When CsCdMoF6 (Imma) is calculated with r²SCAN+U, the density-of-states mass of conduction electrons is 0.60 m_0, the effective conduction band density of states (300 K) is 1.2e+19 per cm³, the ΔE to next CB (same spin) is 1.11 eV, the valence band DOS mass is 21 m_0, the Nv at 300 K is 2.4e+21 per cm³ and the splitting between the top valence band and the next same-spin band is 0.20 eV.
We ran DFT-r2SCAN on Sr2PtO4 (Cmce) and found that its c-axis electron effective mass is 0.55 m_0 and its effective electron mass in the a direction is 0.92 m_0.